When SrCrTeO6 [P-31c] is calculated with r²SCAN, the square root of the c-axis mean-square displacement (MSD) of O at 298 K is 0.094 Å and the square root of the mean-square displacement (MSD) of O along an axis normal to c at 298 K is 0.090 Å.

When tetragonal silicon(IV) sulfide is calculated with r²SCAN, the square root of the c-axis mean-square displacement (MSD) of Si at 298 K is 0.094 Å, the square root of the mean-square displacement (MSD) of Si along an axis normal to c at 298 K is 0.095 Å, the square root of the c-axis mean-square displacement (MSD) of S at 298 K is 0.119 Å and the square root of the mean-square displacement (MSD) of S along an axis normal to c at 298 K is 0.105 Å.

We ran r²SCAN on monoclinic Ba₂Sn₃O₈ [C2/m, No. 12] and found that its square root of the a-axis mean-square displacement of Ba at 298 K is 0.081 Å, its rms displacement u_rms of Ba along [010] at T = 298 K is 0.087 Å, its square root of the c-axis mean-square displacement (MSD) of Ba at 298 K is 0.090 Å, its square root of the a-axis mean-square displacement of Sn at 298 K is 0.076 Å, its rms displacement u_rms of Sn along [010] at T = 298 K is 0.067 Å and its square root of the c-axis mean-square displacement (MSD) of Sn at 298 K is 0.065 Å.

When trigonal SrAl₂C₂ [P-3m1, No. 164] is calculated with r²SCAN, the square root of the c-axis mean-square displacement (MSD) of Sr at 298 K is 0.076 Å, the square root of the mean-square displacement (MSD) of Sr along an axis normal to c at 298 K is 0.071 Å, the square root of the c-axis mean-square displacement (MSD) of Al at 298 K is 0.060 Å, the square root of the mean-square displacement (MSD) of Al along an axis normal to c at 298 K is 0.063 Å, the square root of the c-axis mean-square displacement (MSD) of C at 298 K is 0.070 Å and the square root of the mean-square displacement (MSD) of C along an axis normal to c at 298 K is 0.065 Å.

When tetragonal SrMg₂V₂O₈ [I4₁cd, No. 110] is calculated with r²SCAN, the square root of the c-axis mean-square displacement (MSD) of Sr at 298 K is 0.111 Å, the square root of the mean-square displacement (MSD) of Sr along an axis normal to c at 298 K is 0.104 Å, the square root of the c-axis mean-square displacement (MSD) of Mg at 298 K is 0.072 Å, the square root of the mean-square displacement (MSD) of Mg along an axis normal to c at 298 K is 0.080 Å, the square root of the c-axis mean-square displacement (MSD) of V at 298 K is 0.070 Å and the square root of the mean-square displacement (MSD) of V along an axis normal to c at 298 K is 0.067 Å.

When tetragonal NdBi₂O₄Br [P4/mmm, No. 123] is calculated with r²SCAN, the square root of the c-axis mean-square displacement (MSD) of Nd at 298 K is 0.092 Å, the square root of the mean-square displacement (MSD) of Nd along an axis normal to c at 298 K is 0.070 Å, the square root of the c-axis mean-square displacement (MSD) of Bi at 298 K is 0.080 Å, the square root of the mean-square displacement (MSD) of Bi along an axis normal to c at 298 K is 0.078 Å, the square root of the c-axis mean-square displacement (MSD) of O at 298 K is 0.098 Å and the square root of the mean-square displacement (MSD) of O along an axis normal to c at 298 K is 0.081 Å.

We ran r2SCAN+rVV10 on tetragonal AgHg₂InTe₄ [I-42m, No. 121] and found that its square root of the c-axis mean-square displacement (MSD) of Te at 298 K is 0.145 Å and its square root of the mean-square displacement (MSD) of Te along an axis normal to c at 298 K is 0.144 Å.

When orthorhombic Li₄TaN₃ [Ibca, No. 73] is calculated with r²SCAN, the square root of the a-axis mean-square displacement of Li at 298 K is 0.105 Å, the rms displacement u_rms of Li along [010] at T = 298 K is 0.104 Å, the square root of the c-axis mean-square displacement (MSD) of Li at 298 K is 0.103 Å, the square root of the a-axis mean-square displacement of Ta at 298 K is 0.060 Å, the rms displacement u_rms of Ta along [010] at T = 298 K is 0.057 Å and the square root of the c-axis mean-square displacement (MSD) of Ta at 298 K is 0.057 Å.

We ran r²SCAN on La2HfO5 [Pnma] and found that its square root of the a-axis mean-square displacement of O at 298 K is 0.090 Å, its rms displacement u_rms of O along [010] at T = 298 K is 0.079 Å and its square root of the c-axis mean-square displacement (MSD) of O at 298 K is 0.097 Å.

When double perovskite La₂ZnIrO₆ is calculated with r²SCAN, the square root of the a-axis mean-square displacement of La at 298 K is 0.079 Å, the rms displacement u_rms of La along [010] at T = 298 K is 0.079 Å, the square root of the c-axis mean-square displacement (MSD) of La at 298 K is 0.076 Å, the square root of the a-axis mean-square displacement of Zn at 298 K is 0.079 Å, the rms displacement u_rms of Zn along [010] at T = 298 K is 0.077 Å and the square root of the c-axis mean-square displacement (MSD) of Zn at 298 K is 0.074 Å.

When LiB6C [Amm2] is calculated with r²SCAN, the square root of the a-axis mean-square displacement of Li at 298 K is 0.124 Å, the rms displacement u_rms of Li along [010] at T = 298 K is 0.091 Å, the square root of the c-axis mean-square displacement (MSD) of Li at 298 K is 0.098 Å, the square root of the a-axis mean-square displacement of B at 298 K is 0.055 Å, the rms displacement u_rms of B along [010] at T = 298 K is 0.058 Å and the square root of the c-axis mean-square displacement (MSD) of B at 298 K is 0.055 Å.

We ran r2SCAN+U on trigonal MnSnTeO₆ [P321, No. 150] and found that its square root of the c-axis mean-square displacement (MSD) of O at 298 K is 0.081 Å and its square root of the mean-square displacement (MSD) of O along an axis normal to c at 298 K is 0.076 Å.

We ran r²SCAN on tetragonal BaLa₂CoS₅ [I4/mcm, No. 140] and found that its square root of the c-axis mean-square displacement (MSD) of S at 298 K is 0.100 Å and its square root of the mean-square displacement (MSD) of S along an axis normal to c at 298 K is 0.104 Å.

We ran r²SCAN on rhombohedral La₆NbO₁₂ [R-3, No. 148] and found that its square root of the c-axis mean-square displacement (MSD) of La at 298 K is 0.077 Å, its square root of the mean-square displacement (MSD) of La along an axis normal to c at 298 K is 0.082 Å, its square root of the c-axis mean-square displacement (MSD) of Nb at 298 K is 0.071 Å, its square root of the mean-square displacement (MSD) of Nb along an axis normal to c at 298 K is 0.070 Å, its square root of the c-axis mean-square displacement (MSD) of O at 298 K is 0.093 Å and its square root of the mean-square displacement (MSD) of O along an axis normal to c at 298 K is 0.094 Å.

We ran r²SCAN on MoPt2-type VNi₂ and found that its square root of the a-axis mean-square displacement of V at 298 K is 0.076 Å, its rms displacement u_rms of V along [010] at T = 298 K is 0.062 Å, its square root of the c-axis mean-square displacement (MSD) of V at 298 K is 0.063 Å, its square root of the a-axis mean-square displacement of Ni at 298 K is 0.069 Å, its rms displacement u_rms of Ni along [010] at T = 298 K is 0.066 Å and its square root of the c-axis mean-square displacement (MSD) of Ni at 298 K is 0.065 Å.

We ran r²SCAN on IrSb2 [P21/c] and found that its square root of the a-axis mean-square displacement of Ir at 298 K is 0.058 Å, its rms displacement u_rms of Ir along [010] at T = 298 K is 0.056 Å, its square root of the c-axis mean-square displacement (MSD) of Ir at 298 K is 0.057 Å, its square root of the a-axis mean-square displacement of Sb at 298 K is 0.064 Å, its rms displacement u_rms of Sb along [010] at T = 298 K is 0.062 Å and its square root of the c-axis mean-square displacement (MSD) of Sb at 298 K is 0.063 Å.

When clinohedrite (CaZnSiO₄·H₂O) is calculated with r²SCAN, the square root of the a-axis mean-square displacement of Ca at 298 K is 0.086 Å, the rms displacement u_rms of Ca along [010] at T = 298 K is 0.083 Å, the square root of the c-axis mean-square displacement (MSD) of Ca at 298 K is 0.080 Å, the square root of the a-axis mean-square displacement of Zn at 298 K is 0.088 Å, the rms displacement u_rms of Zn along [010] at T = 298 K is 0.079 Å and the square root of the c-axis mean-square displacement (MSD) of Zn at 298 K is 0.088 Å.

When monoclinic ThB₄O₈ [C2/c, No. 15] is calculated with r²SCAN, the square root of the a-axis mean-square displacement of Th at 298 K is 0.058 Å, the rms displacement u_rms of Th along [010] at T = 298 K is 0.064 Å, the square root of the c-axis mean-square displacement (MSD) of Th at 298 K is 0.056 Å, the square root of the a-axis mean-square displacement of B at 298 K is 0.060 Å, the rms displacement u_rms of B along [010] at T = 298 K is 0.057 Å and the square root of the c-axis mean-square displacement (MSD) of B at 298 K is 0.061 Å.

When NiAlCrO4 [P4122] is calculated with r2SCAN+U, the square root of the c-axis mean-square displacement (MSD) of O at 298 K is 0.065 Å and the square root of the mean-square displacement (MSD) of O along an axis normal to c at 298 K is 0.064 Å.

We ran r²SCAN on YScW2N6 [C2/c] and found that its square root of the a-axis mean-square displacement of W at 298 K is 0.058 Å, its rms displacement u_rms of W along [010] at T = 298 K is 0.068 Å, its square root of the c-axis mean-square displacement (MSD) of W at 298 K is 0.060 Å, its square root of the a-axis mean-square displacement of N at 298 K is 0.085 Å, its rms displacement u_rms of N along [010] at T = 298 K is 0.091 Å and its square root of the c-axis mean-square displacement (MSD) of N at 298 K is 0.082 Å.

When orthorhombic BaMnO₂Se [Cmcm, No. 63] is calculated with r²SCAN, the square root of the a-axis mean-square displacement of O at 298 K is 0.081 Å, the rms displacement u_rms of O along [010] at T = 298 K is 0.142 Å, the square root of the c-axis mean-square displacement (MSD) of O at 298 K is 0.090 Å, the square root of the a-axis mean-square displacement of Se at 298 K is 0.103 Å, the rms displacement u_rms of Se along [010] at T = 298 K is 0.109 Å and the square root of the c-axis mean-square displacement (MSD) of Se at 298 K is 0.128 Å.

We ran r²SCAN on tetragonal YZnSbO [P4/nmm, No. 129] and found that its square root of the c-axis mean-square displacement (MSD) of O at 298 K is 0.100 Å and its square root of the mean-square displacement (MSD) of O along an axis normal to c at 298 K is 0.082 Å.

When hexagonal K₂CaSi₂O₅(CO₃) [P6₃22, No. 182] is calculated with r²SCAN, the square root of the c-axis mean-square displacement (MSD) of K at 298 K is 0.111 Å, the square root of the mean-square displacement (MSD) of K along an axis normal to c at 298 K is 0.117 Å, the square root of the c-axis mean-square displacement (MSD) of Ca at 298 K is 0.082 Å, the square root of the mean-square displacement (MSD) of Ca along an axis normal to c at 298 K is 0.088 Å, the square root of the c-axis mean-square displacement (MSD) of Si at 298 K is 0.078 Å and the square root of the mean-square displacement (MSD) of Si along an axis normal to c at 298 K is 0.074 Å.

We ran r2SCAN+U on tetragonal CrSnVO₆ [P4₂nm, No. 102] and found that its square root of the c-axis mean-square displacement (MSD) of Cr at 298 K is 0.052 Å, its square root of the mean-square displacement (MSD) of Cr along an axis normal to c at 298 K is 0.059 Å, its square root of the c-axis mean-square displacement (MSD) of Sn at 298 K is 0.052 Å, its square root of the mean-square displacement (MSD) of Sn along an axis normal to c at 298 K is 0.065 Å, its square root of the c-axis mean-square displacement (MSD) of V at 298 K is 0.058 Å and its square root of the mean-square displacement (MSD) of V along an axis normal to c at 298 K is 0.069 Å.

When jadeite (NaAlSi2O6) [C2/c] is calculated with r²SCAN, the square root of the a-axis mean-square displacement of Si at 298 K is 0.056 Å, the rms displacement u_rms of Si along [010] at T = 298 K is 0.058 Å, the square root of the c-axis mean-square displacement (MSD) of Si at 298 K is 0.057 Å, the square root of the a-axis mean-square displacement of O at 298 K is 0.072 Å, the rms displacement u_rms of O along [010] at T = 298 K is 0.075 Å and the square root of the c-axis mean-square displacement (MSD) of O at 298 K is 0.074 Å.

We ran r²SCAN on Sr2Sn3O8 [P63mc] and found that its square root of the c-axis mean-square displacement (MSD) of Sr at 298 K is 0.089 Å, its square root of the mean-square displacement (MSD) of Sr along an axis normal to c at 298 K is 0.090 Å, its square root of the c-axis mean-square displacement (MSD) of Sn at 298 K is 0.087 Å, its square root of the mean-square displacement (MSD) of Sn along an axis normal to c at 298 K is 0.067 Å, its square root of the c-axis mean-square displacement (MSD) of O at 298 K is 0.101 Å and its square root of the mean-square displacement (MSD) of O along an axis normal to c at 298 K is 0.087 Å.

When alpha-disodium disilicate is calculated with r²SCAN, the square root of the a-axis mean-square displacement of Na at 298 K is 0.105 Å, the rms displacement u_rms of Na along [010] at T = 298 K is 0.111 Å, the square root of the c-axis mean-square displacement (MSD) of Na at 298 K is 0.125 Å, the square root of the a-axis mean-square displacement of Si at 298 K is 0.079 Å, the rms displacement u_rms of Si along [010] at T = 298 K is 0.073 Å and the square root of the c-axis mean-square displacement (MSD) of Si at 298 K is 0.082 Å.

We ran r2SCAN+rVV10 on Zn4TeSe3 [R3m] and found that its square root of the c-axis mean-square displacement (MSD) of Zn at 298 K is 0.115 Å, its square root of the mean-square displacement (MSD) of Zn along an axis normal to c at 298 K is 0.117 Å, its square root of the c-axis mean-square displacement (MSD) of Te at 298 K is 0.102 Å, its square root of the mean-square displacement (MSD) of Te along an axis normal to c at 298 K is 0.104 Å, its square root of the c-axis mean-square displacement (MSD) of Se at 298 K is 0.099 Å and its square root of the mean-square displacement (MSD) of Se along an axis normal to c at 298 K is 0.099 Å.

When orthorhombic neodymium orthochromite is calculated with r2SCAN+U, the square root of the a-axis mean-square displacement of O at 298 K is 0.075 Å, the rms displacement u_rms of O along [010] at T = 298 K is 0.073 Å and the square root of the c-axis mean-square displacement (MSD) of O at 298 K is 0.072 Å.

When tetragonal LaPaN₂Te [I4mm, No. 107] is calculated with r²SCAN, the square root of the c-axis mean-square displacement (MSD) of Te at 298 K is 0.096 Å and the square root of the mean-square displacement (MSD) of Te along an axis normal to c at 298 K is 0.102 Å.

When SrB4O7 [Pmn21] is calculated with r²SCAN, the square root of the a-axis mean-square displacement of O at 298 K is 0.061 Å, the rms displacement u_rms of O along [010] at T = 298 K is 0.064 Å and the square root of the c-axis mean-square displacement (MSD) of O at 298 K is 0.062 Å.

When orthorhombic Ca₂VO₄Cl [Pbcm, No. 57] is calculated with r²SCAN, the square root of the a-axis mean-square displacement of Ca at 298 K is 0.096 Å, the rms displacement u_rms of Ca along [010] at T = 298 K is 0.084 Å, the square root of the c-axis mean-square displacement (MSD) of Ca at 298 K is 0.101 Å, the square root of the a-axis mean-square displacement of V at 298 K is 0.072 Å, the rms displacement u_rms of V along [010] at T = 298 K is 0.071 Å and the square root of the c-axis mean-square displacement (MSD) of V at 298 K is 0.074 Å.